Calculated properties

According to r2SCAN+SOC, a neutral missing Nb atom (V_Nb) (next to 4 C and 1 N) in hexagonal CNNbTi [P-6m2] (periodic cell with 36 atoms) has a DOS near EF (about ±0.4 eV) of 0.376 states/eV per atom. At the hybrid DFT (HSE06) level, Ni replacing Ag (Ni_Ag) in hexagonal Ag2Au3In3 [P63/mcm] (1/8 substitution) shows a DOS near EF (about ±0.4 eV) of 0.226 states/eV per atom. According to r2SCAN+D3(BJ), I replacing S (I_S) in trigonal HfSSe3Ta [P3m1] (1/4 substitution) (remark: doubtful: the average over energy may be far from the value at the Fermi level itself, and can even change the other way) has a DOS near EF (about ±0.4 eV) of 0.287 states/eV per atom. According to DFT (PBEsol), ZrPt2Ag [I4/mmm] has a DOS near EF (about ±0.4 eV) of 0.353 states/eV per atom. According to OFR2, Sr3CaFe4O12 [Amm2] has a DOS near EF (about ±0.4 eV) of 0.256 states/eV per atom, an electron spin polarization in an energy window around EF of -33.74 % and a maximum local spin moment of 2.718 Bohr magnetons. According to optB86b-vdW, orthorhombic Co2FeGeSi [Pmma] has a DOS near EF (about ±0.4 eV) of 0.851 states/eV per atom, an electron spin polarization in an energy window around EF of -30.93 % and a maximum local spin moment of 1.984 Bohr magnetons. According to HSE12s, Ta replacing Nb (Ta_Nb) in tetragonal BiNb2Pd9 [P4/mmm] (1/4 substitution) has a DOS near EF (about ±0.4 eV) of 0.440 states/eV per atom. According to DFT (r2SCAN), a neutral missing Ir atom (V_Ir) (site 1 of 2) in tetragonal FeIr6W [P4/mmm] (periodic cell with 32 atoms) has a DOS near EF (about ±0.4 eV) of 0.665 states/eV per atom, a cell spin magnetic moment of 0.000 Bohr magnetons and a maximum local spin moment of 3.433 Bohr magnetons. At the vdW-DF2 level, monoclinic Ca2LaN2 [C2/m] shows a DOS near EF (about ±0.4 eV) of 0.206 states/eV per atom. According to DFT (PBEsol), monoclinic Ga2In2P3Sb [Cm] has a DOS near EF (about ±0.4 eV) of 0.038 states/eV per atom. At the optB88-vdW level, As replacing Si (As_Si) (next to 3 Ni and 6 Ta) in hexagonal NiSiTa [P-62m] (doped with 16.7% arsenic) shows a DOS near EF (about ±0.4 eV) of 0.697 states/eV per atom. According to rVV10, a neutral missing Te atom (V_Te) (site 4 of 4) in trigonal PtSe2Te2Zr [P3m1] (periodic cell with 36 atoms) (remark: doubtful) has a DOS near EF (about ±0.4 eV) of 0.369 states/eV per atom. According to HISS, Ge substituting for Sn (site 1 of 2) in MoReSn2S8 [P1] (1 in 6) has a DOS near EF (about ±0.4 eV) of 0.171 states/eV per atom. According to rVV10, Se replacing S (Se_S) (next to 2 Hf and 1 Zr) in triclinic HfS3Te3Zr2 [P1] (1/12 substitution) has a DOS near EF (about ±0.4 eV) of 0.226 states/eV per atom. At the r2SCAN+rVV10 level, Sc3Cu4Si4 [C2/m] shows a DOS near EF (about ±0.4 eV) of 0.235 states/eV per atom. According to r2SCAN+SOC, B substituting for C in Ti3TaC [C2/m] (1 in 6) has a DOS near EF (about ±0.4 eV) of 0.894 states/eV per atom. According to GAM, La8SiGe5 [I-4] (remark: doubtful: the average over energy may be far from the value at the Fermi level itself, and can even change the other way) has a DOS near EF (about ±0.4 eV) of 0.919 states/eV per atom. According to WC, orthorhombic Ni4Sc2Si4Zr [Immm] has a DOS near EF (about ±0.4 eV) of 0.530 states/eV per atom. According to hybrid DFT (HSE06), monoclinic La3PSe2 [C2/m] has a DOS near EF (about ±0.4 eV) of 0.361 states/eV per atom. According to r2SCAN+SOC, triclinic NbRh5ScZr5 [P1] (near configuration) has a DOS near EF (about ±0.4 eV) of 0.669 states/eV per atom. According to DFT (r2SCAN), Ti substituting for In (4-fold site) in CaMnIn4S8 [R3m] (1 in 8) (remark: not the ground state) has a DOS near EF (about ±0.4 eV) of 0.111 states/eV per atom, an electron spin polarization in an energy window around EF of 84.49 %, a cell spin magnetic moment of 10.99 Bohr magnetons and a maximum local spin moment of 4.450 Bohr magnetons. According to DFT (PBEsol), Sb replacing Te (Sb_Te) in orthorhombic HfS2SnTe2 [Imma] (1/8 substitution) has a DOS near EF (about ±0.4 eV) of 0.335 states/eV per atom. At the hybrid DFT (HSE06) level, a neutral missing Te atom (V_Te) (site 2 of 3) in monoclinic AlBa2Te4 [P21/m] (periodic cell with 28 atoms) (remark: doubtful: the cells may differ in a second way, such as a distortion that only some of them made, so their differences needn't come from the stated change) shows a DOS near EF (about ±0.4 eV) of 0.008 states/eV per atom. According to DFT (LDA), Ir substituting for Pt in PtZn3 [I4/mmm] (1 in 9) has a DOS near EF (about ±0.4 eV) of 0.235 states/eV per atom. According to DFT (PBEsol), Cd substituting for Ag in Ti3Ag [P4/nmm] (1 in 8) has a DOS near EF (about ±0.4 eV) of 1.142 states/eV per atom. According to OFR2, rhombohedral AlAu4Mg2Sc [R-3m] has a DOS near EF (about ±0.4 eV) of 0.375 states/eV per atom. At the DFT (PBEsol) level, Hf2Cr3Ir [P63/mmc] shows a DOS near EF (about ±0.4 eV) of 0.932 states/eV per atom. At the hybrid DFT (HSE06) level, Y2Co3Ge [P63/mmc] shows a DOS near EF (about ±0.4 eV) of 0.610 states/eV per atom. At the AM05 level, tetragonal MnMoV2 [P4/mmm] shows a DOS near EF (about ±0.4 eV) of 0.645 states/eV per atom. According to hybrid DFT (HSE06), a neutral missing Rh atom (V_Rh) in tetragonal Ga6LaRh [P4/mmm] (periodic cell with 32 atoms) has a DOS near EF (about ±0.4 eV) of 0.270 states/eV per atom. At the hybrid DFT (HSE06) level, Fe replacing Ti (Fe_Ti) (site 1 of 2) in tetragonal HfN8Nb2Ti5 [I4/mmm] (doped with 20% iron) (remark: doubtful) shows a DOS near EF (about ±0.4 eV) of 0.326 states/eV per atom, an electron spin polarization in an energy window around EF of 0.72 %, a cell spin magnetic moment of 3.56 Bohr magnetons and a maximum local spin moment of 3.438 Bohr magnetons. At the DFT (PBEsol) level, monoclinic CoFe3NiPt5 [Pm] shows a DOS near EF (about ±0.4 eV) of 0.947 states/eV per atom, an electron spin polarization in an energy window around EF of -37.91 %, a maximum local spin moment of 2.942 Bohr magnetons and an energy relative to the composition-weighted average of Fe3Pt5Ni2 and Fe3Pt5Co2 in their P2/m forms of 1.527 meV/atom.